Computed values

We ran r2SCAN+rVV10 on Br₄HfI₂Tl₂ (#12) and found that its thallium electric field gradient (Vzz) is 3.29 ×10²¹ V/m², its asymmetry parameter of the electric field gradient at Tl is 0.81, its hafnium electric field gradient (Vzz) is 11.8 ×10²¹ V/m², its asymmetry parameter of the electric field gradient at Hf is 0.14, its absolute value of eQV_zz/h at the hafnium nucleus is 964 MHz and its highest ν_NQR(Hf) is 206 MHz.
We ran r2SCAN+rVV10 on RbAuNpTe3 (Cmcm) and found that its rubidium electric field gradient (Vzz) is 0.63 ×10²¹ V/m², its asymmetry parameter of the electric field gradient at Rb is 0.57, its absolute value of eQV_zz/h at the rubidium nucleus is 2.02 MHz and its highest ν_NQR(Rb) is 1.07 MHz.
When CoFe₂Si (#71) is calculated with r2SCAN, the silicon electric field gradient (Vzz) is 1.95 ×10²¹ V/m² and the asymmetry parameter of the electric field gradient at Si is 0.01.
When Hf9Mo4Si (P63/mmc) is calculated with r2SCAN, the silicon electric field gradient (Vzz) is -2.07 ×10²¹ V/m² and the asymmetry parameter of the electric field gradient at Si is 0.00.